DFT results

pristine CoSi2(111) terminated by a complete Si–Co–Si triple layer, surface Si atom (bonded to 3 Co, and to O of the adsorbate; 0.3 Å above the adsorbate-free surface's top heavy atom) beside intact adsorbed RuO4, adsorbed at a surface density of 0.91 × 10¹⁴ per cm²
functional: r²SCAN+rVV10
remark: partly dissociated, with a bond stretched by over 18%; may be in another magnetic state; at best metastable, as a reacted form is lower; a bond of the surface opens
shortest bond length Si-Co: 2.30 Å
longest bond length Si-Co: 2.40 Å
bond length Si-O (to the adsorbate): 1.63 Å